First-principles data

- diamond cubic elemental silicon (Fd-3m, No. 227), substitutional Co (CoSi), charge -1, spin 1, about Cs symmetry, nucleus: Si with 4 Si at 2.34 to 2.36 Å, 3.9 Å from the atom with the most spin: hybrid DFT (HSE06) site spin magnetisation (Voronoi-cell integration) 0.015 electrons, atomic s spin population ρ_s (PAW sphere) 0.002 electrons, N_p↑ − N_p↓ in the atom's PAW sphere 0.006 electrons